Relaxed structures from a DFT study of interstitial Ta at the perfect 60° dislocation in Si (Fd-3m)

They can include metastable forms and reference structures, such as a clean host or a free molecule. Learned potentials proposed many of the starting structures, and made any amorphous part.

The defect in the dipole's cell (Si576Ta, charge +2, net moment 1 μB), relaxed in r2SCAN:
577
Lattice="18.2425 -18.9558 -1.0481 21.6862 18.9558 0.6063 0 0 15.3992" pbc="T T T"
Si 23.816 -0.408 -0.179
Si 25.955 0.435 -0.189
Si 17.627 -2.761 -0.059
Si 19.824 -16.203 0.008
Si 22.108 -15.401 0.023
Si 15.476 -3.595 0.008
Si 22.102 -3.563 -0.032
Si 24.311 -2.744 -0.012
Si 15.491 -15.437 0.059
Si 15.641 -13.086 0.13
Si 22.273 -13.033 0.072
Si 17.846 -12.25 0.088
Si 24.547 -12.27 0.113
Si 17.891 -9.891 0.106
Si 24.592 -9.876 0.11
Si 20.102 -9.086 0.082
Si 13.501 -6.828 0.145
Si 20.047 -6.723 0.052
Si 26.841 -6.651 0.123
Si 15.643 -5.948 0.087
Si 22.259 -5.927 0.05
Si 29.093 -3.309 0.141
Si 11.299 -3.175 0.143
Si 13.546 -9.145 0.171
Si 26.849 -9.076 0.169
Si 29.094 -5.762 0.187
Si 11.347 -9.875 0.337
Si 31.536 -2.649 0.343
Si 10.892 -0.927 0.332
Si 32.233 -0.348 0.436
Si 9.129 -6.134 0.481
Si 38.794 -0.428 0.513
Si 34.505 0.386 0.511
Si 6.915 -6.776 0.61
Si 9.143 -3.849 0.589
Si 34.963 2.72 0.711
Si 4.988 -2.74 0.755
Si 30.823 3.831 0.831
Si 33.033 6.778 0.871
Si 5.434 -0.406 0.969
Si 7.709 0.314 1.039
Si 1.145 0.41 0.974
Si 30.827 6.108 0.991
Si 29.049 0.898 1.121
Si 8.4 2.623 1.134
Si 28.604 9.872 1.137
Si 26.362 6.863 1.229
Si 28.674 3.154 1.253
Si 10.842 3.291 1.343
Si 10.839 5.744 1.298
Si 13.085 9.06 1.316
Si 26.395 9.178 1.303
Si 24.296 13.074 1.348
Si 17.673 5.91 1.436
Si 24.252 5.925 1.396
Si 13.091 6.634 1.362
Si 19.885 6.71 1.435
Si 19.832 9.072 1.402
Si 15.341 9.861 1.375
Si 22.042 9.881 1.376
Si 22.093 12.24 1.396
Si 15.388 12.255 1.372
Si 17.662 13.018 1.413
Si 24.456 15.425 1.418
Si 15.62 2.724 1.497
Si 22.303 2.741 1.541
Si 17.829 3.545 1.516
Si 24.451 3.579 1.46
Si 17.83 15.386 1.462
Si 20.115 16.186 1.475
Si 13.973 -0.457 1.676
Si 20.537 -0.415 1.731
Si 16.113 0.388 1.666
Si 22.716 0.401 1.74
Si 27.186 -0.292 1.756
Si 18.759 -15.401 1.945
Si 18.755 -3.568 1.882
Si 25.543 -3.499 1.945
Si 14.376 -2.807 1.928
Si 20.94 -2.762 1.871
Si 16.523 -16.242 1.966
Si 18.931 -13.04 2.002
Si 21.169 -12.237 1.997
Si 21.219 -9.869 2.007
Si 16.799 -9.096 2.037
Si 23.457 -9.08 2.024
Si 16.738 -6.743 2.012
Si 23.419 -6.7 1.987
Si 18.923 -5.928 1.969
Si 25.654 -5.884 2.025
Si 12.362 -3.904 2.048
Si 27.784 -2.609 2.001
Si 14.589 -12.259 2.065
Si 14.613 -9.923 2.092
Si 27.972 -9.922 2.113
Si 30.227 -6.62 2.137
Si 12.436 -6.187 2.122
Si 32.516 -5.883 2.245
Si 31.164 0.688 2.247
Si 10.242 -9.155 2.297
Si 32.637 -3.497 2.281
Si 34.983 -2.766 2.347
Si 10.228 -6.853 2.369
Si 35.493 -0.435 2.439
Si 8.125 -2.945 2.548
Si 37.765 0.378 2.456
Si 5.862 -5.951 2.552
Si 5.937 -3.626 2.649
Si 31.779 2.909 2.679
Si 33.977 3.601 2.653
Si 34.072 5.928 2.748
Si 10.846 -0.894 2.776
Si 2.19 -0.398 2.9
Si 4.477 0.408 2.938
Si 29.733 6.837 2.945
Si 8.568 -0.664 2.96
Si 4.954 2.744 2.995
Si 29.701 9.139 3.042
Si 7.3 3.466 3.061
Si 7.419 5.857 3.095
Si 27.462 6.123 3.121
Si 9.707 6.599 3.199
Si 11.96 9.902 3.222
Si 25.298 9.948 3.227
Si 12.148 2.626 3.323
Si 27.682 3.603 3.287
Si 14.282 5.877 3.307
Si 16.516 6.691 3.346
Si 23.183 6.735 3.33
Si 16.478 9.071 3.309
Si 23.13 9.088 3.297
Si 18.716 9.859 3.326
Si 18.77 12.227 3.335
Si 25.342 12.274 3.26
Si 21.01 13.03 3.331
Si 25.55 2.793 3.401
Si 14.395 3.494 3.385
Si 21.174 3.556 3.446
Si 21.001 5.914 3.369
Si 21.188 15.39 3.389
Si 23.431 16.221 3.373
Si 12.69 0.308 3.504
Si 18.99 2.746 3.463
Si 17.22 -0.424 3.633
Si 19.384 0.399 3.626
Si 23.93 -0.394 3.689
Si 26.101 0.49 3.69
Si 22.109 -3.554 3.817
Si 17.634 -2.768 3.797
Si 24.326 -2.742 3.841
Si 19.823 -16.198 3.859
Si 15.469 -15.436 3.898
Si 22.105 -15.394 3.871
Si 22.272 -13.028 3.92
Si 17.844 -12.251 3.935
Si 20.102 -9.084 3.93
Si 20.05 -6.718 3.898
Si 15.641 -5.957 3.942
Si 22.264 -5.921 3.898
Si 15.486 -3.601 3.853
Si 11.222 -2.993 3.857
Si 15.634 -13.082 3.972
Si 24.545 -12.266 3.96
Si 17.889 -9.891 3.955
Si 24.592 -9.873 3.958
Si 26.847 -9.076 4.017
Si 26.837 -6.651 3.972
Si 29.087 -5.764 4.033
Si 29.078 -3.312 3.982
Si 13.55 -9.182 4.053
Si 13.509 -6.869 4.051
Si 11.329 -9.882 4.2
Si 31.499 -2.643 4.188
Si 32.038 -0.303 4.209
Si 9.14 -6.085 4.322
Si 34.392 0.404 4.328
Si 6.924 -6.731 4.447
Si 9.136 -3.788 4.414
Si 38.804 -0.433 4.366
Si 5.013 -2.743 4.623
Si 34.927 2.726 4.554
Si 30.828 3.705 4.678
Si 33.109 6.762 4.738
Si 1.132 0.417 4.818
Si 5.536 -0.419 4.86
Si 30.903 6.104 4.875
Si 7.88 0.293 4.977
Si 8.434 2.628 4.995
Si 28.605 9.919 4.977
Si 28.788 2.712 5.128
Ta 28.615 5.288 5.08
Si 26.402 9.216 5.134
Si 10.857 3.298 5.202
Si 10.846 5.748 5.152
Si 13.095 6.636 5.212
Si 26.382 6.916 5.161
Si 13.086 9.061 5.167
Si 15.341 9.859 5.226
Si 22.04 9.882 5.229
Si 22.094 12.242 5.248
Si 15.39 12.251 5.224
Si 24.304 13.066 5.213
Si 15.609 2.725 5.343
Si 24.451 3.59 5.315
Si 17.667 5.906 5.285
Si 24.284 5.937 5.254
Si 19.878 6.707 5.286
Si 19.83 9.071 5.253
Si 17.663 13.014 5.263
Si 17.833 15.379 5.311
Si 24.473 15.421 5.283
Si 20.115 16.182 5.323
Si 22.302 2.752 5.382
Si 17.825 3.54 5.366
Si 13.842 -0.5 5.498
Si 16.009 0.378 5.499
Si 20.55 -0.413 5.56
Si 22.716 0.41 5.553
Si 18.76 -3.57 5.735
Si 20.944 -2.76 5.721
Si 27.245 -0.319 5.704
Si 16.508 -16.237 5.808
Si 18.751 -15.403 5.792
Si 21.166 -12.24 5.848
Si 23.416 -6.703 5.838
Si 18.931 -5.928 5.819
Si 12.293 -3.73 5.811
Si 25.54 -3.506 5.8
Si 14.38 -2.807 5.765
Si 18.926 -13.042 5.852
Si 14.606 -12.273 5.924
Si 21.217 -9.871 5.857
Si 16.803 -9.093 5.887
Si 23.456 -9.084 5.874
Si 16.746 -6.739 5.864
Si 12.392 -6.054 5.941
Si 25.652 -5.891 5.878
Si 27.79 -2.641 5.865
Si 14.629 -9.948 5.958
Si 27.973 -9.916 5.962
Si 30.227 -6.613 5.986
Si 32.515 -5.871 6.089
Si 32.637 -3.479 6.121
Si 10.249 -9.125 6.156
Si 10.225 -6.824 6.211
Si 34.984 -2.759 6.188
Si 35.459 -0.423 6.246
Si 31.367 0.659 6.237
Si 37.749 0.382 6.284
Si 5.879 -5.95 6.413
Si 8.185 -2.945 6.423
Si 5.981 -3.62 6.515
Si 33.994 3.617 6.52
Si 29.085 0.829 6.555
Si 31.799 2.943 6.612
Si 2.17 -0.394 6.728
Si 4.438 0.42 6.747
Si 34.086 5.937 6.662
Si 4.953 2.75 6.836
Si 8.769 -0.722 6.918
Si 7.3 3.482 6.901
Si 7.418 5.868 6.939
Si 29.698 6.941 6.926
Si 29.697 9.222 6.883
Si 9.707 6.606 7.047
Si 27.631 3.837 7.057
Si 27.479 6.277 7.137
Si 23.135 9.089 7.146
Si 11.961 9.907 7.072
Si 25.316 9.921 7.093
Si 25.36 12.259 7.122
Si 12.151 2.594 7.182
Si 25.575 2.805 7.23
Si 14.391 3.484 7.239
Si 14.279 5.869 7.159
Si 21 5.912 7.216
Si 16.512 6.686 7.197
Si 23.179 6.737 7.176
Si 16.476 9.065 7.159
Si 18.713 9.856 7.176
Si 18.767 12.224 7.186
Si 21.005 13.026 7.181
Si 21.181 15.386 7.237
Si 23.416 16.225 7.214
Si 18.994 2.745 7.31
Si 21.179 3.553 7.297
Si 17.218 -0.419 7.447
Si 12.753 0.281 7.427
Si 23.817 -0.397 7.526
Si 19.394 0.398 7.455
Si 25.96 0.444 7.526
Si 17.627 -2.76 7.64
Si 19.824 -16.202 7.706
Si 22.109 -15.402 7.721
Si 22.262 -5.923 7.75
Si 15.477 -3.594 7.708
Si 22.106 -3.556 7.668
Si 24.317 -2.736 7.689
Si 15.479 -15.435 7.757
Si 15.64 -13.084 7.837
Si 22.274 -13.033 7.771
Si 24.547 -12.27 7.812
Si 17.845 -12.249 7.786
Si 17.89 -9.889 7.806
Si 24.593 -9.875 7.809
Si 20.102 -9.083 7.781
Si 13.502 -6.826 7.847
Si 20.049 -6.72 7.751
Si 26.841 -6.649 7.824
Si 15.644 -5.947 7.788
Si 29.094 -3.306 7.845
Si 11.298 -3.176 7.844
Si 13.545 -9.144 7.876
Si 26.849 -9.076 7.868
Si 29.094 -5.761 7.889
Si 11.345 -9.87 8.05
Si 31.535 -2.638 8.049
Si 10.892 -0.928 8.032
Si 9.125 -6.137 8.187
Si 38.796 -0.428 8.208
Si 32.231 -0.33 8.153
Si 34.506 0.393 8.216
Si 6.905 -6.766 8.315
Si 9.142 -3.851 8.29
Si 34.943 2.729 8.419
Si 4.988 -2.741 8.457
Si 30.808 3.851 8.577
Si 33.035 6.782 8.595
Si 5.435 -0.406 8.669
Si 7.709 0.314 8.739
Si 1.146 0.411 8.671
Si 30.825 6.129 8.745
Si 8.401 2.622 8.834
Si 28.591 9.886 8.856
Si 29.043 0.902 8.96
Si 28.661 3.172 9.021
Si 10.842 3.291 9.042
Si 10.839 5.744 8.997
Si 13.085 9.06 9.015
Si 26.405 9.113 8.99
Si 17.67 5.91 9.134
Si 24.237 5.912 9.107
Si 13.091 6.634 9.06
Si 19.879 6.709 9.134
Si 26.374 6.773 9.117
Si 19.831 9.072 9.101
Si 15.34 9.861 9.073
Si 22.04 9.88 9.077
Si 22.093 12.239 9.095
Si 15.388 12.255 9.07
Si 17.662 13.018 9.111
Si 24.296 13.074 9.051
Si 24.456 15.425 9.12
Si 15.621 2.725 9.195
Si 22.309 2.737 9.233
Si 17.829 3.545 9.214
Si 24.463 3.571 9.168
Si 17.831 15.386 9.159
Si 20.116 16.186 9.173
Si 13.974 -0.456 9.375
Si 20.529 -0.418 9.429
Si 16.113 0.389 9.364
Si 22.704 0.398 9.44
Si 27.163 -0.302 9.486
Si 18.758 -15.399 9.64
Si 18.754 -3.569 9.581
Si 25.541 -3.5 9.647
Si 14.377 -2.805 9.627
Si 20.938 -2.763 9.571
Si 16.522 -16.24 9.661
Si 18.93 -13.039 9.701
Si 21.169 -12.237 9.696
Si 21.219 -9.869 9.706
Si 16.799 -9.095 9.737
Si 23.457 -9.08 9.723
Si 16.739 -6.742 9.713
Si 23.418 -6.7 9.687
Si 18.923 -5.928 9.668
Si 25.653 -5.885 9.725
Si 12.364 -3.902 9.748
Si 27.783 -2.614 9.707
Si 14.584 -12.258 9.769
Si 14.616 -9.922 9.796
Si 27.972 -9.922 9.812
Si 30.228 -6.622 9.837
Si 12.438 -6.184 9.824
Si 32.517 -5.884 9.942
Si 10.24 -9.153 10.011
Si 32.64 -3.498 9.979
Si 34.987 -2.766 10.045
Si 31.195 0.708 9.989
Si 10.232 -6.854 10.07
Si 35.507 -0.437 10.134
Si 8.124 -2.946 10.249
Si 37.774 0.378 10.151
Si 5.859 -5.951 10.26
Si 5.936 -3.626 10.352
Si 31.767 2.941 10.444
Si 33.969 3.616 10.366
Si 10.845 -0.894 10.477
Si 34.068 5.944 10.483
Si 2.189 -0.396 10.598
Si 4.477 0.407 10.638
Si 8.568 -0.665 10.66
Si 4.954 2.744 10.694
Si 29.719 6.842 10.703
Si 29.702 9.142 10.741
Si 7.3 3.466 10.76
Si 7.419 5.857 10.794
Si 9.707 6.598 10.899
Si 11.961 9.9 10.922
Si 25.307 9.923 10.914
Si 12.148 2.625 11.023
Si 14.282 5.876 11.006
Si 27.566 6.035 10.975
Si 16.515 6.69 11.045
Si 23.164 6.729 11.035
Si 16.478 9.07 11.008
Si 23.131 9.082 10.992
Si 18.716 9.859 11.025
Si 18.77 12.227 11.034
Si 25.346 12.256 10.952
Si 21.009 13.029 11.03
Si 25.555 2.788 11.113
Si 14.395 3.494 11.084
Si 21.175 3.554 11.142
Si 27.64 3.716 11.052
Si 20.987 5.91 11.068
Si 21.188 15.39 11.088
Si 23.43 16.223 11.071
Si 12.69 0.307 11.204
Si 18.991 2.745 11.159
Si 17.218 -0.425 11.332
Si 19.38 0.398 11.326
Si 23.906 -0.399 11.391
Si 26.067 0.478 11.402
Si 22.105 -3.558 11.517
Si 17.635 -2.767 11.496
Si 24.32 -2.744 11.542
Si 19.822 -16.197 11.556
Si 15.477 -15.433 11.595
Si 22.104 -15.394 11.569
Si 22.271 -13.028 11.619
Si 17.845 -12.251 11.635
Si 20.102 -9.085 11.63
Si 20.049 -6.72 11.598
Si 15.642 -5.954 11.642
Si 22.262 -5.924 11.598
Si 15.488 -3.6 11.552
Si 11.221 -2.994 11.557
Si 15.637 -13.079 11.672
Si 24.544 -12.266 11.659
Si 17.891 -9.891 11.654
Si 24.591 -9.874 11.657
Si 26.847 -9.077 11.717
Si 13.514 -6.869 11.75
Si 26.837 -6.652 11.672
Si 29.088 -5.766 11.733
Si 29.08 -3.315 11.685
Si 13.548 -9.179 11.754
Si 11.343 -9.901 11.899
Si 31.507 -2.648 11.886
Si 32.085 -0.318 11.913
Si 9.137 -6.089 12.021
Si 34.421 0.403 12.025
Si 6.924 -6.747 12.149
Si 9.135 -3.791 12.114
Si 38.808 -0.433 12.064
Si 5.013 -2.743 12.325
Si 34.939 2.728 12.252
Si 30.805 3.785 12.445
Si 33.021 6.747 12.439
Si 1.133 0.418 12.516
Si 5.535 -0.419 12.561
Si 30.81 6.081 12.577
Si 7.879 0.292 12.677
Si 8.433 2.628 12.694
Si 28.599 9.901 12.685
Si 26.409 6.87 12.831
Si 26.395 9.178 12.824
Si 10.857 3.298 12.901
Si 10.846 5.748 12.852
Si 24.288 5.937 12.942
Si 13.096 6.635 12.912
Si 13.086 9.06 12.867
Si 15.342 9.857 12.925
Si 22.043 9.881 12.925
Si 15.392 12.249 12.922
Si 22.094 12.24 12.946
Si 24.305 13.061 12.903
Si 15.61 2.724 13.043
Si 28.727 2.963 12.99
Si 24.44 3.584 13.022
Si 17.663 5.906 12.986
Si 19.872 6.706 12.987
Si 19.832 9.07 12.951
Si 17.664 13.013 12.962
Si 17.835 15.378 13.01
Si 24.473 15.418 12.978
Si 20.116 16.182 13.022
Si 22.294 2.748 13.082
Si 17.826 3.539 13.064
Si 13.842 -0.501 13.198
Si 16.009 0.377 13.2
Si 20.541 -0.418 13.262
Si 22.703 0.406 13.257
Si 18.758 -3.572 13.435
Si 20.941 -2.763 13.421
Si 27.237 -0.333 13.382
Si 16.515 -16.237 13.505
Si 18.755 -15.403 13.492
Si 21.166 -12.241 13.548
Si 23.414 -6.707 13.538
Si 18.93 -5.93 13.519
Si 12.292 -3.734 13.51
Si 25.535 -3.514 13.499
Si 14.379 -2.809 13.464
Si 18.927 -13.043 13.551
Si 14.601 -12.274 13.621
Si 21.216 -9.873 13.557
Si 16.804 -9.094 13.587
Si 23.455 -9.086 13.574
Si 16.747 -6.74 13.563
Si 12.389 -6.058 13.638
Si 25.648 -5.896 13.577
Si 27.783 -2.649 13.561
Si 14.634 -9.949 13.653
Si 27.973 -9.917 13.662
Si 30.227 -6.616 13.685
Si 10.244 -9.137 13.843
Si 32.517 -5.878 13.787
Si 32.641 -3.489 13.818
Si 10.223 -6.835 13.906
Si 34.986 -2.763 13.887
Si 35.471 -0.428 13.947
Si 31.377 0.637 13.916
Si 37.755 0.381 13.985
Si 5.882 -5.954 14.111
Si 8.186 -2.945 14.122
Si 29.096 0.862 14.078
Si 5.983 -3.623 14.216
Si 34.016 3.619 14.221
Si 31.835 2.919 14.287
Si 34.082 5.945 14.326
Si 2.168 -0.394 14.427
Si 4.436 0.421 14.448
Si 4.951 2.751 14.535
Si 29.714 6.859 14.522
Si 8.769 -0.722 14.618
Si 7.298 3.482 14.601
Si 7.417 5.868 14.639
Si 29.706 9.157 14.574
Si 27.517 6.159 14.728
Si 9.707 6.605 14.747
Si 27.562 3.878 14.782
Si 23.135 9.089 14.845
Si 11.961 9.905 14.771
Si 25.314 9.927 14.773
Si 25.36 12.262 14.814
Si 12.151 2.594 14.881
Si 25.553 2.782 14.943
Si 14.392 3.484 14.938
Si 14.279 5.869 14.861
Si 21 5.911 14.914
Si 16.512 6.686 14.899
Si 23.18 6.736 14.861
Si 16.477 9.066 14.859
Si 18.715 9.856 14.876
Si 18.768 12.224 14.885
Si 21.005 13.026 14.88
Si 21.18 15.386 14.937
Si 23.416 16.223 14.911
Si 18.991 2.745 15.012
Si 21.176 3.551 14.998
Si 17.217 -0.42 15.149
Si 12.753 0.281 15.127
Si 19.393 0.398 15.158
